trigonal Nb3VSe4Te4 (P3m1), +2% isotropic strain within the (10-10) plane by PBE+D3(BJ) → density of states within about 0.4 eV of the Fermi level 0.719 states/eV per atom, spin polarisation near the Fermi level -3.36 %, largest spin moment on one atom 0.804 μB, energy relative to the unstrained cell 4.711 meV/atom, mean in-plane stress, positive in tension 1.718 GPa
trigonal GaAl2As3 (P3m1) by GFN1-xTB (tight binding) → shear modulus (Hill average) 28.48 GPa, Young's modulus (Hill average) 74.31 GPa
rhombohedral ordered In0.5Ga0.5Se (R3m), (0001)-plane biaxial strain: +3%, cell clamped out of plane by HSE06@PBE (remark: doubtful: the step to a band edge, which was taken from another method's bands, may not hold here) → calculated band gap 0.0 eV
Al5P4As (R3m) by PBE → formation energy -0.6 eV/atom